Calculated properties

Calculations on the (001) face of ZnTa₂Ti₂ [Fmmm, #69] (11.0 Å film) with SOGGA yield a density of states within about 0.2 eV of the Fermi level of 1.180 states/eV per atom.
Calculations on the (112̄0) face of ZnTaTiC [R3m, #160] (4.6 Å film) with GAM yield a density of states within about 0.2 eV of the Fermi level of 0.834 states/eV per atom.
With PBEsol, we obtain for the (110) face of L10 CdPd (8.5 Å film) a density of states within about 0.2 eV of the Fermi level of 0.450 states/eV per atom.
Calculations on the (10-10) surface of HfPtGe [P-62m] (17.4 Å film) with r2SCAN-L yield a density of states within about 0.2 eV of the Fermi level of 0.525 states/eV per atom.
With r²SCAN, we obtain for Al₃In₂RhY₃ [P6̄2m, #189] (remark: doubtful) a density of states within about 0.2 eV of the Fermi level of 0.361 states/eV per atom.
With PBEsol, we obtain for the (112̄0) face of ZnPd₄Sc₂Y [R3̄m, #166] (4.6 Å film) a density of states within about 0.2 eV of the Fermi level of 0.684 states/eV per atom.
Calculations on the (0001) face of Ni₃Mg [P6₃/mmc, #194] (8.2 Å film) with PBEsol yield a density of states within about 0.2 eV of the Fermi level of 1.200 states/eV per atom, a spin polarisation near the Fermi level of -58.04 %, a largest spin moment on one atom of 0.480 μB, a magnetocrystalline anisotropy (positive for an easy axis) of -0.028 meV/atom, a magnetocrystalline anisotropy per area of the film (positive for an easy axis) of -0.313 mJ/m² and an orbital moment of the most magnetic element of 0.037 μB.
With HSE06, we obtain for the (010) face of In₂Ti₃Se₆ [C2/m, #12] (16.0 Å film) a density of states within about 0.2 eV of the Fermi level of 0.318 states/eV per atom.
With r²SCAN, we obtain for the (11-20) surface of Co2Ag2Cu [R3m] (4.0 Å film) a density of states within about 0.2 eV of the Fermi level of 0.457 states/eV per atom, a spin polarisation near the Fermi level of -34.97 % and a largest spin moment on one atom of 2.088 μB.
Calculations on V2NiCu [P4/mmm] with PBEsol yield a density of states within about 0.2 eV of the Fermi level of 0.947 states/eV per atom, a mean Fermi velocity of 3.419 10⁵ m/s, a shear modulus (Hill average) of 73.38 GPa, a Young's modulus (Hill average) of 196.8 GPa, an elastic constant C11 of 366.6 GPa and an elastic constant C12 of 77.67 GPa.
With HSEsol, we obtain for Sc₂MgB₆ [P6/mmm, #191] a density of states within about 0.2 eV of the Fermi level of 0.132 states/eV per atom.
Calculations on Ga₄ZrSc [Imm2, #44] with PBEsol yield a density of states within about 0.2 eV of the Fermi level of 0.406 states/eV per atom, a shear modulus (Hill average) of 65.41 GPa, a Young's modulus (Hill average) of 162.6 GPa, a Poisson's ratio (Hill average) of 0.243, a longitudinal speed of sound in a polycrystal of 5.366 km/s and a transverse speed of sound in a polycrystal of 3.126 km/s.
Calculations on the (100) face of PtCo₃ [I4/mmm, #139] (3.6 Å film) with r2SCAN+SOC yield a density of states within about 0.2 eV of the Fermi level of 0.641 states/eV per atom, a largest spin moment on one atom of 2.060 μB and a largest orbital moment on one atom, in size of 0.144 μB.
With HSE06, we obtain for the (101̄0) face of In₂PdLa₃Mg₃ [P6̄2m, #189] (6.6 Å film) (remark: doubtful) a density of states within about 0.2 eV of the Fermi level of 0.913 states/eV per atom.
With PBEsol, we obtain for a (001) film of Bi₂Pd₅Sr (about 12 Å thick (on the ordered crystal's own axes)) a density of states within about 0.2 eV of the Fermi level of 0.667 states/eV per atom.
With r2SCAN+rVV10, we obtain for the (001) surface of NbSi [P213] (5.0 Å film) a density of states within about 0.2 eV of the Fermi level of 0.673 states/eV per atom.
With PBEsol, we obtain for a (100) film of RhFe₅ (about 13 Å thick, with Ni for the outermost Fe) a density of states within about 0.2 eV of the Fermi level of 1.146 states/eV per atom, a spin polarisation near the Fermi level of -23.56 % and a largest spin moment on one atom of 2.700 μB.
With HSE06, we obtain for the (100) surface of Ni5Zn2As [I4/mmm] (5.4 Å film) a density of states within about 0.2 eV of the Fermi level of 0.463 states/eV per atom.
With PBEsol, we obtain for Sc₂Y₂La [P4/mbm, #127] a density of states within about 0.2 eV of the Fermi level of 1.496 states/eV per atom, a shear modulus (Hill average) of 22.34 GPa, a Young's modulus (Hill average) of 56.75 GPa, an elastic constant C11 of 62.75 GPa, an elastic constant C12 of 35.04 GPa and an elastic constant C13 of 27.75 GPa.
With PBEsol, we obtain for BaAgAlH6 [F-43m] a density of states within about 0.2 eV of the Fermi level of 0.061 states/eV per atom.
Calculations on In₃Se₄ [C2/m, #12] with PBEsol yield a density of states within about 0.2 eV of the Fermi level of 0.213 states/eV per atom, a shear modulus (Hill average) of 18.30 GPa, a Young's modulus (Hill average) of 48.11 GPa, a Poisson's ratio (Hill average) of 0.315, a longitudinal speed of sound in a polycrystal of 3.334 km/s and a transverse speed of sound in a polycrystal of 1.733 km/s.
With TASK, we obtain for Cu7Al3 [C2/m] a density of states within about 0.2 eV of the Fermi level of 0.234 states/eV per atom.
Calculations on PtIr₂ [I4/mmm, #139] with r2SCAN+SOC yield a density of states within about 0.2 eV of the Fermi level of 1.178 states/eV per atom and a mean Fermi velocity of 4.509 10⁵ m/s.
Calculations on the (101̄0) face of RhGe₄ [P3₁21, #152] (3.6 Å film) with HISS yield a density of states within about 0.2 eV of the Fermi level of 0.313 states/eV per atom.